Q: What does r2SCAN give for an O atom (bonded to 2 In and 1 Ga; to 3 In and 1 Ga without the defect; 1.79 Å from the defect) at an O vacancy (charge +2; the missing O was bonded to 1 In, 1 Ga and 2 Zn; nearest metals Zn at 2.1 Å, Zn at 2.2 Å, Ga at 2.2 Å, In at 2.3 Å and Ga at 2.9 Å) in amorphous InGaZnO4 (cooled at 3 K/ps) (remark: not checked against measurements; a learned potential made the glass; without the cell's charged background, about 0.2 eV higher per unit of positive charge; with the core hole its sign may differ)?
A: The initial-state O 1s binding energy relative to the average for oxygen in the defect-free film is -0.18 eV and the O 1s BE shift (initial state only, same atom, defective minus pristine) is -0.46 eV.